Calculated properties

amorphous La60Ti40 oxide was studied in DFT-r2SCAN (remark: a learned potential made the glass), where its static relative permittivity εr equals 24.7.
non-crystalline Al–Ti–Zr–Hf–O (10.2 at.% Al, 9.5 at.% Ti, 8.8 at.% Zr, 6.7 at.% Hf and 65 at.% O) was studied in DFT-r2SCAN (remark: a learned potential made the glass), where its static relative permittivity εr equals 18.6.
Within DFT-r2SCAN, amorphous Ge21As13Te45Se21 (remark: a learned potential made the glass) is found to have a static relative permittivity εr of 19.6.
Within DFT-r2SCAN, amorphous Nb50Te50 oxide (remark: a learned potential made the glass) is found to have a static relative permittivity εr of 25.6.
amorphous As35Ge24Se41 was studied in DFT-r2SCAN (remark: a learned potential made the glass), where its static relative permittivity εr equals 13.0.
Within DFT-r2SCAN, non-crystalline GeTeSeS (atomic ratio Ge:Te:Se:S = 49:11:22:18) (remark: a learned potential made the glass) is found to have a static relative permittivity εr of 19.9.
Within DFT-r2SCAN, non-crystalline Hf–La–Al–Ba–O (14 at.% Hf, 11.7 at.% La, 9.4 at.% Al, 2.6 at.% Ba and 62.3 at.% O) (remark: a learned potential made the glass) is found to have a static relative permittivity εr of 19.4.
Within DFT-r2SCAN, non-crystalline Zr–La–Ti–Si–O (18.5 at.% Zr, 9.1 at.% La, 4.2 at.% Ti, 3.1 at.% Si and 65.2 at.% O) (remark: a learned potential made the glass) is found to have a static relative permittivity εr of 22.2.
non-crystalline In–Si–Mg–O (24.4 at.% In, 8 at.% Si, 7.6 at.% Mg and 60.1 at.% O) was studied in DFT-r2SCAN (remark: a learned potential made the glass), where its static relative permittivity εr equals 13.4.
non-crystalline Si–Ba–Y–O–N (26.7 at.% Si, 7.6 at.% Ba, 3.8 at.% Y, 51.9 at.% O and 9.9 at.% N) was studied in DFT-r2SCAN (remark: a learned potential made the glass), where its static relative permittivity εr equals 8.70.
Within DFT-r2SCAN, non-crystalline Si–Al–O–N (36.8 at.% Si, 5 at.% Al, 12.2 at.% O and 46 at.% N) (remark: a learned potential made the glass) is found to have a static relative permittivity εr of 8.01.
non-crystalline Al–Y–Zr–O (13.6 at.% Al, 12.8 at.% Y, 11.3 at.% Zr and 62.3 at.% O) was studied in DFT-r2SCAN (remark: a learned potential made the glass), where its static relative permittivity εr equals 16.2.
non-crystalline Ti–Al–Zr–Ge–O (19.9 at.% Ti, 5.5 at.% Al, 5.5 at.% Zr, 3.4 at.% Ge and 65.8 at.% O) was studied in DFT-r2SCAN (remark: a learned potential made the glass), where its static relative permittivity εr equals 23.4.
Within DFT-r2SCAN, amorphous Ta58Al26Y16 oxide (remark: a learned potential made the glass) is found to have a static relative permittivity εr of 14.2.
Within DFT-r2SCAN, non-crystalline Hf–Si–O (24.7 at.% Hf, 8.7 at.% Si and 66.7 at.% O) (remark: a learned potential made the glass) is found to have a static relative permittivity εr of 14.0.
non-crystalline Al–Zr–La–O–N (20 at.% Al, 14.6 at.% Zr, 7.1 at.% La, 35.6 at.% O and 22.8 at.% N) was studied in DFT-r2SCAN (remark: a learned potential made the glass), where its static relative permittivity εr equals 17.2.